Calculated properties

CoNiSn4 [P4/mmm]; BEEF-vdW; mean atomic volume 20.7 Å^3/atom
In3N2 [R-3m]; HSE06+D3(BJ) (remark: without LO-TO splitting); ω_max(Γ) 501 1/cm
Fe6ZnSi [P4/mmm, tetragonal]; PET-OMat-S (machine-learned potential); mean atomic volume 11.4 Å^3/atom
FeF4 [Cmmm], -0.75% uniaxial strain along [100]; r2SCAN+rVV10 (remark: not the ground state; doubtful: two programs disagree under rVV10); lattice parameter along the a axis 5.840 Å; unit cell dimension b 6.882 Å; mean transverse normal strain 2.074 %
SrGaAlSe4 [P4/nbm, tetragonal]; HSE06 hybrid DFT; bulk modulus B0 31 GPa
RbKZn2P2 [P-3m1]; DFT (PBEsol); C13 10.46 GPa; C33 53.96 GPa; C44 17.40 GPa; Poisson's ratio (Hill) 0.215; longitudinal wave speed cL in a polycrystal 4.674 km s⁻¹; isotropic aggregate VS 2.815 km s⁻¹
KAg2SbSe4 [I-42m, tetragonal], -1% (100) biaxial strain; DFT (PBEsol) (remark: without LO-TO splitting); ω_max(Γ) 241 1/cm
Cs2CaCd2S4 [C2/m, monoclinic], -2.4% uniaxial deformation along [100]; DFT (PBEsol) (remark: without LO-TO splitting); ω_max(Γ) 297 1/cm
SrZrO3 [R3c]; MS-B86bl; E_form -3.22 eV atom⁻¹ [experimental value: SrZrO3 (Pnma): formation enthalpy = -1767.3 kJ/mol (298 K)]
magnesium metavanadate (MgV2O6) [C2/m, monoclinic], -3.6% strain along [100], no Poisson relaxation; evGW0@r2SCAN (remark: doubtful: a label or description may not fit the structure that was computed); calculated direct band gap 5.527 eV
AuCu2VSe4 [P-42m]; BLYP (remark: without LO-TO splitting); ω_max(Γ) 299 1/cm
Be5Ti [P6/mmm, hexagonal]; r2SCAN meta-GGA; C33 307.7 GPa; C44 175.1 GPa; Poisson's ratio (Hill) 0.103; longitudinal wave speed cL in a polycrystal 10.77 km s⁻¹; isotropic aggregate VS 7.165 km s⁻¹; Debye temperature from elastic constants 1105 K
Fr2NaInF6 [Fm-3m, cubic]; RS-DDH+SOC; calculated direct band gap 8.873 eV
ordered In0.25Al0.75Sb [P-43m, cubic], external pressure of 1 GPa; r2SCAN meta-GGA (remark: without LO-TO splitting); ω_max(Γ) 332 1/cm
LaTlSe2 [P63/mmc]; DFT (PBEsol); Debye temperature from elastic constants 177.3 K
ordered CuAl0.5Ga0.5O2 [P-6m2, hexagonal], superlattice with 2/2 periodicity; r2SCAN meta-GGA; mean atomic volume 10.4 Å^3/atom